Computed values

HSE06 predicts that tetragonal thallium beryllium chloride (Tl₃BeCl₅) in I4/mcm has a calculated band gap of 4.45 eV.

r2SCAN+rVV10 gives Rb2TcCl6 in I4/mmm a calculated band gap of 1.94 eV.

HSE06 gives rhombohedral lithium bismuth scandium sulfide (Li₄BiSc₃S₈) in R3̄m a calculated band gap of 2.34 eV.

r2SCAN gives tetragonal Co-Ir-Zn compound CoIrZn in I4mm a calculated band gap of 0.00 eV.